dissociative electron capture by gaseous Co(SiH3)(CO)2 to form the Co(SiH3)(CO)⁻ anion and neutral CO was studied in PBE0-D3(BJ)//ωB97X-D3(BJ) (remark: not checked against measurements; a ground state's spin is unsure), where its reaction threshold energy from thermochemistry at 0 K equals -0.45 eV.